Calculated properties

Sc5SnTe5 (C2/m, #12) / vdW-DF-C09 (remark: doubtful: it includes the strain energy of another functional's geometry) / E_f: -1.16 eV per atom
PW3 (C2, #5), Te incorporated on the P sublattice (Te_P), 1 out of 8 / HSE06 / electronic DOS in a window of about ±0.4 eV centered on the Fermi energy: 0.488 states/eV per atom
Ag2CdGeS2Te2 (C2, #5) / r²SCAN (remark: doubtful) / hole effective mass (harmonic mean over directions): 0.270 m_0
K2NaO4Sb (I-4, #82), (100) slab, thickness t = 6.1 Å / HISS+SOC / ionisation energy: 7.65 eV
AsCoNi (F-43m, #216), (110) slab, thickness t = 9.5 Å / HSE06 / computed VBM–CBM gap: 0.00 eV
NbNi3 (P6_3/mmc, #194), (0001) slab, thickness t = 4.3 Å / r²SCAN / specific surface energy: 2.23 J m⁻²
ZnPbF6 (R-3), (10-10) surface, 7.6 Å film / vdW-DF3-opt2 / electron affinity (EA): 8.08 eV
Cu2HgS2SnTe2 (Fmm2, #42) / r2SCAN+SOC / electronic DOS in a window of about ±0.4 eV centered on the Fermi energy: 0.144 states/eV per atom
As2Cl2Hg3 (P-1, #2), S incorporated on the Cl sublattice (S_Cl), 1 out of 10 / LDA (remark: doubtful: it includes the strain energy of another functional's geometry) / substitutional energy: 1.09 eV
Cu2MgPdSc4 (R-3m, #166), (11-20) slab, thickness t = 4.7 Å / HSE06 / computed VBM–CBM gap: 0.00 eV
Au7Pd (Fm-3m, #225), Pt incorporated on the Pd sublattice (Pt_Pd), 1 out of 4 / optPBE-vdW / electronic DOS in a window of about ±0.4 eV centered on the Fermi energy: 0.295 states/eV per atom
AgAl (P6_3/m, #176) / OFR2 / computed VBM–CBM gap: 0.00 eV
Cd4Se3Te (Amm2), S substituting for Te, 1 in 4 / r²SCAN / substitutional energy: -0.64 eV
Al4La2SiSn3 (Amm2, #38) / PBEsol / volume per atom: 23.1 Å^3/atom
CaV2O5 (P21/m), P substituting for O (next to 3 V), 1 in 20 / r²SCAN / substitutional energy: 6.44 eV
Ge3SSeTe (Cm, #8), (010) slab, thickness t = 4.0 Å / HSEsol / computed VBM–CBM gap: 1.50 eV
Nb3Ni4Ti (I4mm, #107) / TM / electronic DOS in a window of about ±0.4 eV centered on the Fermi energy: 0.657 states/eV per atom
Mn2S6Sn (C2/m, #12), 2D form, 2-layer / HISS / computed VBM–CBM gap: 0.88 eV
MoNb2TaW12 (Fmmm, #69) / HSE12s (remark: doubtful: it includes the strain energy of another functional's geometry) / alloy formation enthalpy from the Pmmm parent compounds NbMoW6 and TaNbW6: -0.118 meV/atom
Ca2Mg3La (P4/mmm), Sr substituting for La, 1 in 4 / HSEsol / electronic DOS in a window of about ±0.4 eV centered on the Fermi energy: 0.759 states/eV per atom
Al4Co4Ir2NiPtTi4 (I-42m, #121) / r²SCAN / volume per atom: 13.4 Å^3/atom
Ti2Ge (P63/mmc) / HSE06 (remark: doubtful: it includes the strain energy of another functional's geometry) / E_f: -0.63 eV per atom
Al4Cu2Rh (Cmmm, #65), neutral Al on the Rh site (Al_Rh), 42-site supercell, all Δμ = 0 relative to the elemental phases / HSE06 (remark: doubtful: it includes the strain energy of another functional's geometry) / formation enthalpy: 3.45 eV
D024 Pt3Zr, (0001) slab, thickness t = 6.9 Å / r²SCAN / electronic DOS in a window of about ±0.2 eV centered on the Fermi energy: 0.588 states/eV per atom